| Crystal | Space group | Theory | Electronic permittivity in HSE06 |
|---|---|---|---|
| CaInSbTe | P3m1 | HSE06, on the structure from r²SCAN+rVV10 | 9.65 |
| rhombohedral tricalcium phosphate (Ca₃(PO₄)₂) | R3̄m, no. 166 | HSE06, on the structure from r²SCAN | 2.93 |